Crystal	System	Method	Remark	Result
B at the coincidence interface of Ir(111) with bcc Ta(110)	Γ = 1/0.77 atoms/nm², 6:5 interface supercell, twisted by 19.5°, Ta lattice strained 0.8% and -1.3%	r2SCAN	not checked against measurements; an idealized interface, with no sites tried inside the Ta; the conductor would break within itself first	free-surface segregation energy from an interstitial site in bulk Ir (negative if bound) (solute on the Ir fracture surface) -1.35 eV
C at the coincidence interface of Ir(111) with TiN(001)	one solute atom per 1.02 nm², matched at 16:11 surface cells, rotated by 4.3°, TiN strained by 3.6% and 0.3%	r2SCAN	not checked against measurements; an idealized interface, with no sites tried inside the TiN	free-surface segregation energy from an interstitial site in bulk Ir (negative if bound) (solute on the TiN fracture surface) -0.47 eV